First-principles data

The (100) surface of CeCo2Si2 [I4/mmm] (7.8 Å film) was studied in DFT (r2SCAN) (remark: doubtful), where its density of electronic states g(E) within roughly 0.2 eV on either side of the Fermi level equals 1.018 states/eV per atom.

Within DFT (r2SCAN), the (110) surface plane of Heusler FeRu<sub>2</sub>Si (8.3 Å film) is found to have a density of electronic states g(E) within roughly 0.2 eV on either side of the Fermi level of 0.731 states/eV per atom, a spin polarization P close to the Fermi level of 23.27 % and a maximum atom-resolved spin moment of 3.287 μB.

Within DFT (PBEsol), the (11-20) surface of HfZrCN [R3m] (9.7 Å film) is found to have a density of electronic states g(E) within roughly 0.2 eV on either side of the Fermi level of 0.379 states/eV per atom.

A two-dimensional structure of Zr<sub>2</sub>S<sub>2</sub>SeTe [No. 6] (2 layers) was studied in PBE+D3(BJ) (remark: doubtful), where its density of electronic states g(E) within roughly 0.2 eV on either side of the Fermi level equals 0.126 states/eV per atom.